First-principles data

r2SCAN+D3(BJ)-ATM run on orthorhombic Cd2HgSSe2 (Cmc21) finished: mh* (harmonic average over directions) = 0.234 m_0
r2SCAN+D3(BJ) run on H4NI (P4/nmm) (remark: doubtful) finished: mh* (harmonic average over directions) = 1.163 m_0
SOGGA11 run on monoclinic BaAs2P (C2/m) (remark: doubtful: the gap is so narrow that the bands may be inverted) finished: mh* (harmonic average over directions) = 0.371 m_0
r2SCAN+D3(BJ) run on H4AlInCl10 (P1) (remark: doubtful) finished: mh* (harmonic average over directions) = 2.462 m_0